Simulation summary

## Sn at the (10-13)[1-210] symmetric tilt boundary in hexagonal close-packed Ru, 1.5 solute atoms per nm²
RPBE results
remark: the same calculation in r2SCAN missed its lab check
segregation energy from its most stable site in bulk Ru (negative if bound) (most stable site): -0.78 eV